[r²SCAN] amorphous Ga-Zn oxide (Ga:Zn = 2:1), O atom (bonded to 1 Ga and 2 Zn; 2.54 Å from the defect) at an O vacancy holding one H (charge -1; as H on metal; the missing O was bonded to 3 Ga; nearest metals Ga at 1.6 Å, Ga at 1.7 Å, Ga at 2.2 Å, Zn at 3.3 Å and Ga at 3.5 Å) (remark: not checked against measurements; a learned potential made the glass; metals trap two of the electrons; without the cell's charged background, about 0.2 eV higher per unit of positive charge; with the core hole its sign may differ): initial-state ΔBE(O 1s) vs. the O mean in the defect-free film = -0.44 eV, initial-state ΔBE(O 1s) vs. the same atom without the defect = -0.01 eV
[rev-vdW-DF2] a-SiO2 terminated by OH at an areal density of 4.1 nm⁻², band of the O-H stretch of hydrogen-bonded OH bonded to Si (the higher in wavenumber of 2 such; one mode per cell) at the reacting site before the step O-H* + O-Hf(OH)3* → (O)2Hf(OH)2* + H2O (earlier: HfCl4 binds at O-H and loses Cl as HCl, then H2O replaces the grafted group's Cl with OH, releasing HCl (three times)), 1.5 nm² surface cell (remark: such values missed their lab check in r2SCAN+rVV10; one small patch, and a learned potential made the glass): harm. freq. = 3384 cm⁻¹
[r²SCAN] α-Ga2O3 [R-3c, #167], substitutional Co on the Ga site: r_min(Co–O), charge state q = -1 = 1.99 Å, Co off-site displacement, q = -1 = 0.05 Å
[r2SCAN molecular dynamics] germanium (100) (clean p(2×2) asymmetric-dimer starting surface, HCl uptake 1.6 nm⁻²), recoil ejection of Cl from the surface, single recoil event of 4.036 eV, outermost Cl knocked outward at 0° to the surface normal, 1 Cl-Ge bond to the substrate, 1.28 nm² supercell at 0 K: elevation of Cl relative to its starting height at an elapsed time of 13.11 fs = 0.58 Å, elevation of Cl relative to its starting height at an elapsed time of 24.1 fs = 1.00 Å, elevation of Cl relative to its starting height at an elapsed time of 41.7 fs = 1.55 Å, elevation of Cl relative to its starting height at an elapsed time of 61.5 fs = 2.03 Å, elevation of Cl relative to its starting height at an elapsed time of 85.7 fs = 2.52 Å
[RPBE//rev-vdW-DF2] adsorbed CH3OH → adsorbed CH2OH + adsorbed H on Ru(10-15) bearing 2.4 Me-amd ligands per nm², 1.69 nm² cell, Me-amd: N,N'-dimethylacetamidinate: ETS − E(separately adsorbed products) = 0.75 eV
[r2SCAN with a full core hole] amorphous indium zinc oxide with an atomic In:Zn ratio of 1:3, random O atom, defects: none (remark: such values missed their lab check; a learned potential made the glass): mean O K-edge absorption onset over 56 sites (cross-section threshold 0.25 Mb, 1 eV broadening, calibrated to the measured ZnO peak) = 531.87 eV, lowest site-resolved O K-edge NEXAFS onset (56 sites, threshold of 0.25 Mb, spectra broadened by 1 eV and calibrated to the experimental peak of ZnO) = 530.85 eV, 56-site maximum of the O K-shell photoabsorption threshold Eth (0.25 Mb crossing, 1 eV smearing, calibrated to the experimental ZnO peak position) = 532.69 eV, site-to-site variation in the oxygen K-edge onset (1σ, 56 sites) = 0.33 eV, mean O K-edge leading-edge position at 0.25 Mb for the 13 sites with 2 In and 2 Zn in the first coordination shell (1 eV broadening, calibrated to the experimental ZnO peak position) = 531.75 eV, mean O K-edge leading-edge position at 0.25 Mb for the 4 sites with 3 In and 1 Zn in the first coordination shell (1 eV broadening, calibrated to the experimental ZnO peak position) = 531.69 eV
[PBEsol on rescaled r2SCAN geometries] Ta2AlC [P63/mmc, #194], B bound to the Ta vacancy, 2 Al and 4 Ta around B, after a single Al atom has migrated from its regular site to one normally occupied by Ta (remark: not checked against measurements; the lowest interstitial has a host atom off its site, which may take a high barrier to reach; in the undisturbed crystal it would dissolve less, bind to vacancies more strongly and perhaps move faster; a site further from the vacancy may bind it more): Eb of interstitial B to the vacancy (no ZPE, Eb > 0 for attraction) = 0.55 eV, zero-point-corrected vacancy binding energy E_bind of interstitial B (ZPE from r2SCAN, positive when binding is favorable) = 0.63 eV
[GGA-PBEsol] hydroxyl-covered (0001) facet of hexagonal-phase La2O3 (10.0 OH/nm²), band of the O-H stretch of OH bonded to Hf and La (one mode per cell) at the reacting site after the step O-HfCl3* + H2O → O-HfCl2(OH)* + HCl (earlier: HfCl4 binds at O-H and loses Cl as HCl), 1.2 nm² surface cell (remark: not checked against measurements; one of several forms of this termination; the product may have lower forms; rough, from few k-points): sum of the two in-plane components of the infrared intensity per cell = 33 km/mol
[r2SCAN on HSE06 geometries] Si, complex formed by Ge at a substitutional site and Se at a substitutional site, charge +1, spin 1/2, about C3v symmetry, nucleus: Si with 3 Si at 2.34 to 2.35 Å and 1 Se at 2.51 Å, 4.21 Å from the atom with the most spin, mean of 3 alike (remark: probably depends on the cell's size; the isotropic part lacks core polarization): isotropic hyperfine constant a(²⁹Si) = -27.3 MHz, A_dip(²⁹Si) (A∥ = A_iso + 2A_dip) = -11.6 MHz
[PBEsol ΔSCF on r2SCAN+rVV10 geometries] bare β-Si3N4 (10-10) surface, Cl atom (bonded to Si of the surface) of reacted SiMe3Cl (split into C3H9Si (on N) and Cl (on Si)), at a coverage of 0.76/nm² (remark: its lab check passed, but had no case like this; other products may be lower): Cl 2p3/2 BE (vs. E_vac of the adsorbate-free surface, one-point calibration to experiment) = 205.37 eV
[DD-PBE0 on HSE06 geometries] monoclinic ZrO2, substitutional Pb on the Zr site, charge +1, spin 1/2, about C1 symmetry, nucleus: O with 1 Pb at 2.09 Å and 2 Zr at 2.09 to 2.14 Å, 2.73 Å from the atom with the most spin: isotropic ¹⁷O hyperfine constant A_iso = -2.72 MHz, axial component of the ¹⁷O hyperfine tensor, (A∥ − A_iso)/2 = -4.70 MHz, eQV_zz/h at the ¹⁷O nucleus = -5.17 MHz, Voronoi atomic spin population ρ = 0.025 electrons
[HSE06-D3(BJ)//r2SCAN+rVV10] (11-20) facet of α-AlF3, reaction Al* + 3 F* + C2H6(g) → Al vacancy + AlF2(C2H5)(g) + HF(g) at a top Al atom (originally bonded to 5 F), 1.39 nm² supercell (remark: r2SCAN+rVV10 missed its lab check on which materials etch): net reaction energy per atom removed = 5.64 eV